Calculated properties

Q: What does rev-vdW-DF2 give for *CHCHCHC + *O → *CCHCHC + *OH on Ru(0001) (remark: not checked against measurements)?
A: The surface reaction energy ΔE, each adsorbate in its own cell is 0.48 eV.

Q: What does rev-vdW-DF2 give for the reaction CH3C(O)2CHC(CH2)O* → CH3C(O)2CHC(CH)O* + H* on Mo(110) (remark: not checked against measurements)?
A: The surface reaction energy ΔE, each adsorbate in its own cell is -0.25 eV.